Computed values

compound & case & theory & remark & result \\
\hline
a-InZnO (In:Zn = 2:1) & O atom (neighbours In at 2.14 Å (which has 5 O), In at 2.19 Å (5 O), In at 2.31 Å (4 O), In at 2.54 Å (6 O); 2.1 Å from the defect) at an O vacancy (charge 0; the missing O was bonded to 3 In; nearest metals In at 1.9 Å, In at 2.0 Å, In at 2.5 Å, Zn at 3.0 Å and Zn at 3.1 Å) & r2SCAN with half a core hole & such values missed their lab check; a learned potential made the glass & shift in the O K-edge absorption threshold with respect to the same atom without the defect -0.30 eV; shift in the center of gravity of the O K-edge absorption relative to the same atom without the defect -0.06 eV \\
a-GaZnO (Ga:Zn = 1:5) & Ga atom (bonded to 4 O; 3.99 Å from the defect) at an O vacancy holding one H (charge -1; as H on metal; the missing O was bonded to 1 Ga and 3 Zn; nearest metals Ga at 1.7 Å, Zn at 1.8 Å, Zn at 2.3 Å, Zn at 2.6 Å and Zn at 3.1 Å) & HSE06 on r2SCAN geometries & such values missed their lab check; a learned potential made the glass; it may ionize in a larger cell; metals trap two of the electrons, and in HSE06 such forms are almost never as stable as charge +1 & C_Q(⁷¹Ga) -14.0 MHz \\